First-principles data

[LDA] TiTaWMo [Cmm2], +1.6% biaxial strain in the (010) plane: longest Ta–neighbour distance in the first coordination sphere = 2.794 Å, relative change in the (010) interplanar spacing = -1.658 %